First-principles data

crystal & symmetry & functional & K_0 [GPa] \\
\hline
CaLaPTe & R3m & LDA & 59 \\